Simulation summary

At the r2SCAN+rVV10 level, the band of the antisymmetric N-H stretch of hydrogen-bonded NH2 bonded to Si (the lower in wavenumber of 2 such; 3 modes per cell) at the reacting site after the step N-MoF5* + N2H4 → N-MoF4(NHNH2)* + HF (earlier: MoF6 binds at N-H and loses F as HF; one surface proton had also moved) on NH2/NH-terminated β-Si3N4(0001) (6.0 NH2 nm⁻², 6.0 NH nm⁻²) (1.5 nm² cell) (remark: such values missed their lab check in r2SCAN+rVV10; the product may have lower forms; rough for a hydrogen-bonded group) shows an anharmonic wavenumber (Morse estimate) of 3403 cm-1.
At the r2SCAN+rVV10 level, the band of the O-H stretch of weakly hydrogen-bonded OH bonded to Hf and Si (one mode per cell) at the reacting site after the step Hf-O-H* + HfCl4 → Hf-O-HfCl3* + HCl (earlier: HfCl4 binds at O-H and loses Cl as HCl, then H2O replaces the grafted group's Cl with OH, releasing HCl (three times)) on α-cristobalite SiO2(101) with 4.9 single silanols per nm² (1.6 nm² cell) (remark: such values missed their lab check in r2SCAN+rVV10; the product may have lower forms; rough for a hydrogen-bonded group) shows an anharmonic wavenumber (Morse estimate) of 3339 cm-1.
At the r2SCAN+rVV10 level, the band of the symmetric N-H stretch of weakly hydrogen-bonded NH2 bonded to Al and Hf (one mode per cell) at the reacting site after the step N-H* + Hf(NMe2)4 → N-Hf(NMe2)3* + HNMe2 on AlN(10-10), with one NH2 on each top Al and one H on each top N (0.9 nm² cell) (remark: noisy force constants; the product may have lower forms; rough for a hydrogen-bonded group) shows an anharmonic wavenumber (Morse estimate) of 3205 cm-1.
At the r2SCAN+rVV10 level, the band of the O-H stretch of hydrogen-bonded OH bonded to two Hf (the lower in wavenumber of 2 such; one mode per cell) at the reacting site after the step O-H* + SiMe3(NMe2) → O-SiMe3* + HNMe2 on HfO2(001) (monoclinic, hydroxylated, 7.6 bridging OH/nm²) (1.1 nm² cell) (remark: such values missed their lab check in r2SCAN+rVV10; the product may have lower forms; rough for a hydrogen-bonded group) shows an anharmonic wavenumber (Morse estimate) of 2993 cm-1.